{"formula": "TaAu3Zn2", "sg": "P4/mmm", "xc": "DFT (r2SCAN)", "formation enthalpy [eV/atom]": -0.17}
{"formula": "intermetallic MoAg2Cu", "sg": "I4/mmm", "case": "on the lattice of MoRh2Cu", "xc": "DFT-PBEsol", "average nearest-neighbor distance ⟨d_NN⟩ [Å]": 2.646, "average of the 12 shortest interatomic distances from the Ag site [Å]": 2.667}